DFT results

crystal  space group  functional  magnetic moment per atom [μB/atom]  measured
TlAg2PbF8  P2/m  DFT (r2SCAN)  0.08  -
RhMn2Cr  P4/mmm  DFT (r2SCAN)  1.25  -
MnBi6Te10  R-3m  r²SCAN+rVV10  0.29  -
Pa2RaS5  I4/mcm  r²SCAN+rVV10  0.25  -
Mg(VO)2(PO4)2·4H2O  I4/m  r²SCAN+U  0.07  -
MnPd3Zn4  P4/mmm  DFT (r2SCAN)  0.00  -
GaZnFe14  Cmmm  DFT (r2SCAN)  2.27  -
PdCo  Cmcm  DFT (r2SCAN)  1.20  PdCo (Fm-3m): saturation moment per atom 1.16 μB (extrapolated to 0 K and infinite field, magnetic induction)
IrFe2Si  F-43m  DFT (r2SCAN)  1.28  -
Mn5Cr3  Cmmm  DFT (r2SCAN)  0.17  -
Ce4Pu3O12  P-1  r²SCAN+U  0.84  -
RhCa2BaO5  Immm  DFT (r2SCAN)  0.00  -
CuNi3Co  R3m  DFT (r2SCAN)  0.77  -
MnCs4Ge3Br12  Im-3m  r²SCAN+U+rVV10  0.00  -
Ba2EuCl7  P21/c  r²SCAN+rVV10  0.60  -
AgRhBa6  R-3  DFT (r2SCAN)  0.07  -
VSrCsF6  Imma  r²SCAN+U  0.00  -
CoRuIr6  P4/mmm  DFT (r2SCAN)  0.00  -
CrGeOS  Imm2  r²SCAN+rVV10  0.00  -
Gd2O5C  Cmcm  DFT (r2SCAN)  0.00  -
Cr4Hf2Ge5  Ibam  DFT (r2SCAN)  0.00  -
AmGeF7  P21  DFT (r2SCAN)  0.67  -
AuCoTa2  P4mm  DFT (r2SCAN)  0.00  -
PaSe2I2  C2/m  r²SCAN+rVV10  0.20  -